First-principles data

[one-shot HSE06 on r2SCAN+rVV10 orbitals and geometries] unsupported 8-cation-layer HfO2 (011) slab cleaved from the monoclinic P21/c phase, 3 added O (peroxo) per side per 37 Å² cell (remark: this method missed its lab check; the k-mesh can miss a band edge): depth of the bulk valence band maximum below the higher of the two surface vacuum levels = 9.71 eV, ionization energy from the bulk VBM at the surface with the lower vacuum level = 8.47 eV
[one-shot HSE06 on r2SCAN+rVV10 orbitals and geometries] a free-standing (112) film of 8 cation layers cut from tetragonal (P42/nmc) ZrO2, indexed on a 3.6 × 3.6 × 5.2 Å cell, at -3% biaxial strain, bare (remark: this method missed its lab check; it may have no barrier to the lower form; only metastable; the k-mesh can miss a band edge): average bulk-referenced IP of the two surfaces = 7.92 eV
[one-shot HSE06 on r2SCAN+rVV10 orbitals and geometries] a free-standing (-101) film of 8 cation layers cut from monoclinic (P21/c) Hf0.5Zr0.5O2, Hf and Zr in alternate planes, at -1.5% biaxial strain, bare (remark: this method missed its lab check; the k-mesh can miss a band edge): average bulk-referenced IP of the two surfaces = 7.54 eV
[r2SCAN+rVV10] 6-cation-layer brookite TiO2(100) slab in vacuum, orientation given for a 9.2 × 5.4 × 5.1 Å bulk cell, top and bottom each with 1 × (O exchanged for 2 Cl) per 28 Å² (remark: not checked against measurements; the k-mesh can miss a band edge): two-surface average ionization energy (IE) = 8.00 eV, average electron affinity (EA) of the top and bottom surfaces = 5.83 eV, calculated VBM–CBM gap (counting any surface states) = 2.2 eV